formula	space group	method	average volume per atom [Å³ per atom]
SnSi3	Pmn21	SevenNet-l3i5 (machine-learned potential)	23.9
Mg6CoNi2	P2, monoclinic	MACE-MPA-0 (machine-learned potential)	17.3
ordered Ta0.5Nb0.5C	Pmm2, orthorhombic	PET-OMAD-S (machine-learned potential)	11.3
ordered W0.5Mo0.5S1.5Se0.5	Cm, monoclinic	r2SCAN+D3(BJ)	18.6
Al2InF9	P-3m1, trigonal	WC	13.9
TaZrNb2W2	Pmma, orthorhombic	MACE-MPA-0 (machine-learned potential)	18.8
ordered Sn0.75Si0.25S2	C2, monoclinic	PET-OMat-S (machine-learned potential)	28.1
TiPdSi2	Pmc2_1, orthorhombic	PET-OMat-S (machine-learned potential)	15.0